DFT results

compound & symmetry & system & theory & remark & surface energy per unit area [J/m2] \\
\hline
Hf4AuZn & C2/m & (100) surface, 22.7 Å film & BLYP & doubtful: it includes the strain energy of another functional's geometry & 2.35 \\
(110)-oriented PtPdSrAs$_{2}$ surface & P4/nmm & 8.9 Å film & PET-OMat-S (machine-learned potential) & - & 0.62 \\